When a vacancy of O in HfO2 [Pca21] (charge +1, spin 1/2, on the O site with 3 Hf at a mean 2.10 Å, about C1 symmetry, nucleus: Hf with 6 O at 2.01 to 2.22 Å, 3.95 Å from the atom with the most spin) is calculated with HSE06 (remark: hardly checked against measurements for such a metal; the electron may be partly the host's own; the orbital term is left out, and may be large; the isotropic part lacks core polarization), the principal ¹⁷⁷Hf hyperfine value (smallest in size) is 46.4 MHz, the principal ¹⁷⁷Hf hyperfine value (middle in size) is 48.1 MHz and the principal ¹⁷⁷Hf hyperfine value (largest in size) is 69.6 MHz.
We ran HSE06 on a C-on-O substitution in HfZrO4 [Pc] (polar orthorhombic phase, Hf and Zr in alternate (001) planes, charge +1, spin 1/2, on the O site with 2 Hf and 2 Zr at a mean 2.19 Å, about C1 symmetry, nucleus: Hf with 6 O at 2.06 to 2.25 Å and 1 C at 2.36 Å, 2.36 Å from the atom with the most spin) (remark: this charge is never the stable one; the isotropic part lacks core polarization) and found that its principal ¹⁷⁷Hf hyperfine value (smallest in size) is 68.1 MHz, its principal ¹⁷⁷Hf hyperfine value (middle in size) is 69.3 MHz and its principal ¹⁷⁷Hf hyperfine value (largest in size) is 91.6 MHz.